Calculated properties

Calculations on Hf2Ni4ZnGa (space group P-3m1, no. 164) (+0.8% strain applied along the [1-100] axis) with r²SCAN yield an average strain perpendicular to the loading direction of -0.267 %.